compound; symmetry; theory; result
Mg₃As₂; Pn3̄m; r2SCAN+D3(BJ); "lowest zone-center optical phonon frequency (negative if imaginary) -30.93 cm-1; one-third of the trace of the high-frequency dielectric tensor 7.840; n_avg (long-wavelength limit, mean over directions) 2.800; birefringence n∥ − n⊥ relative to the optic axis 0.000"
ordered HgTe₀.₂₅Se₀.₂₅S₀.₅; Cm; revPBE; lowest zone-center optical phonon frequency (negative if imaginary) 15.90 cm-1